Simulation summary

| crystal | symmetry | case | functional | remark | result | measured |
|---|---|---|---|---|---|---|
| TiRuNb2O8 | C222 | - | DFT (PBEsol) | doubtful: the cell and its end members may not have kept one structure | ΔE_mix vs. I-4m2 TiNbO4 and I-4m2 RuNbO4 -50.84 meV/atom | - |
| Ba3LaAs2 | Immm | (100) surface, 9.3 Å film | r2SCAN meta-GGA | - | WF 2.19 eV | - |
| (10-10) δ′-NNb surface | - | 7.7 Å film | r2SCAN meta-GGA | - | D(E) averaged from about 0.2 eV below to about 0.2 eV above EF 0.427 states/eV per atom | - |
| As4Ga2In3Sb | Imm2, orthorhombic | - | DFT (PBEsol) | - | ΔHf -0.18 eV atom⁻¹ | - |
| (100) ordered W0.5Mo0.5Si2 surface | C2/m, monoclinic | 11.7 Å film | DFT (PBEsol) | - | surface formation energy 2.73 J/m² | - |
| (110) ordered Ti0.5Zr0.5C surface | P4/mmm, tetragonal | 15.9 Å film | DFT (PBE) | - | D(E) averaged from about 0.2 eV below to about 0.2 eV above EF 0.163 states/eV per atom | - |
| 2H-I2Pb | - | - | r²SCAN+rVV10 | - | calculated Eg^dir 2.530 eV | band gap 2.3 eV |
| GeSi7TaW3 | Cm, monoclinic | neutral missing W atom (v_W) (site 2 of 3), 36-atom cell, from the pure elements | DFT-LDA | doubtful: it includes the strain energy of another functional's geometry | formation enthalpy 3.54 eV | - |